Computed values

| Compound | Symmetry | System | Method | Remark | Bulk modulus K [GPa] |
|---|---|---|---|---|---|
| BaPt$_{2}$Si | #59 | - | MACE-MPA-0 (machine-learned potential) | - | 81 |
| Hf$_{4}$ZrRh | #123 | - | PBEsol | - | 125 |
| BaSrCuAsO | #8 | - | PBEsol | - | 56 |
| Na2TiN2 | P-3m1 | on the lattice of Cu2TiN2 | HSE06 | doubtful: the result may have an error that comes from the set-up or the analysis | 129 |